DFT results

substitutional F on the O site in amorphous In-Zn-O (In:Zn = 5:1), site: O, original coordination: 2 Zn (1.97, 2.01 Å) + 2 In (2.16, 2.18 Å), Fermi level: CBM, reference states: ½F2 and ½O2 | DD-PBE0 (remark: a learned potential made the glass; not checked against measurements; one site in one model) | formation energy (charge +1) -1.15 eV | formation energy (charge -1) 0.88 eV
oxygen interstitial (O_i) in amorphous In-Zn oxide with In:Zn = 1:3, at a site where it rests at charge 0 as a peroxide ion, with O bonded to Zn at 1.98 Å, Zn at 2.04 Å, Zn at 2.42 Å, and O bonded to Zn at 1.98 Å, Zn at 2.04 Å, Fermi level at the conduction band minimum, against ½O2 | r2SCAN meta-GGA (remark: a learned potential made the glass; not checked against measurements, and a related check on crystals missed; a single hole may be bound too weakly; one site in one model) | formation energy (charge -1) 0.45 eV
CH2CH adsorbed on Mo(110) precovered with 8.0 O per nm², 1.12 nm² cell | r2SCAN+rVV10//rev-vdW-DF2 (remark: the same calculation in rev-vdW-DF2 missed its lab check on clean surfaces; the layer rearranges into a higher form than its reference, and a lower one may exist) | formation energy (against CH4(g) and H2(g)) 1.76 eV
silicon vacancy near the interface between SiO2 and Si0.75Ge0.25(001) strained to the Si lattice, 3.3 Å into the Si0.75Ge0.25 from interface 2, at a site bonded to 1 Ge + 3 Si, Fermi level at the VBM of Si0.75Ge0.25, against Si | r2SCAN meta-GGA (remark: one site in one model; a nearby site is lower; a lower state of another sort isn't counted; not checked against measurements) | formation energy (charge 0) 3.05 eV
N on O's site in amorphous Ga-Zn oxide (Ga:Zn = 2:1), at an O site originally bonded to Ga at 1.83 Å, Ga at 1.94 Å, Zn at 2.09 Å, Fermi level at the conduction band minimum, against ½N2 and ½O2 | r2SCAN meta-GGA (remark: a learned potential made the glass; not checked against measurements, and a related check on crystals missed; one site in one model) | formation energy (charge -1) 3.68 eV
Sc(CH3)Cl2 on Al/Sc-terminated Al3Sc(111) | optB88-vdW//rev-vdW-DF2 (remark: the same calculation in rev-vdW-DF2 missed its lab check) | formation energy (against Sc(s), CH4(g), HCl(g) and H2(g)) -4.93 eV
AlF2 on Ir(111) | rev-vdW-DF2 (remark: this method missed its lab check) | formation energy (against Al(s), HF(g) and H2(g)) -4.16 eV
cyclo[CH(SiCl2)CHCHCHCH] adsorbed on the Si-terminated (112) surface of tetragonal MoSi2 | r2SCAN+rVV10//rev-vdW-DF2 (remark: the same calculation in rev-vdW-DF2 missed its lab check; the surface itself rearranges) | formation energy (against HCl(g), SiH4(g), CH4(g) and H2(g)) 2.61 eV
SiH2Cl on Ni/Si-terminated NiSi(111) | optB88-vdW//rev-vdW-DF2 (remark: the same calculation in rev-vdW-DF2 missed its lab check) | formation energy (against SiH4(g), HCl(g) and H2(g)) -1.83 eV
ring-C6 adsorbed on Si-terminated Mo3Si(110), ring-C6: a ring of bare carbon atoms | optB88-vdW//rev-vdW-DF2 (remark: the same calculation in rev-vdW-DF2 missed its lab check) | formation energy (against CH4(g) and H2(g)) 11.30 eV
CH3C(CH)NH2 adsorbed on Si-terminated CoSi2(111) | optB88-vdW//rev-vdW-DF2 (remark: the same calculation in rev-vdW-DF2 missed its lab check) | formation energy (against CH4(g), NH3(g) and H2(g)) 2.35 eV
fluorine-on-oxygen substitutional defect in Ga2O3 (amorphous), on a threefold O site with Ga neighbors at 1.82, 1.84 and 1.89 Å in the pristine host, Fermi energy at the conduction band edge, with respect to ½F2 and ½O2 | HSE06 (relaxed in HSE06) (remark: a learned potential made the glass; not checked against measurements; one site in one model; the ion has left its site, so it's more like an interstitial near a neutral vacancy) | formation energy (charge -1) 0.65 eV